Calculated properties

α-cristobalite SiO$_2$(101) surface with 4.9 single silanol groups per nm², C atom (in C5H13O2Si; bonded to 2 H, C and Si) of the adsorbed product of the step O-H* + Si(nPr)(OMe)3 → O-Si(nPr)(OMe)2* + MeOH, adsorbate coverage of 0.61 per nm² by HSE06 ΔSCF on r2SCAN+rVV10 geometries (remark: its lab check passed, but had no case like this; the product may have lower forms) → BE(C 1s) relative to E$_{vac}$ of the surface prior to adsorption (single-line experimental calibration) 290.27 eV